DFT results

* InAl3SbAs3 in Pmm2: B3PW91 theoretical minimum vertical band gap 1.911 eV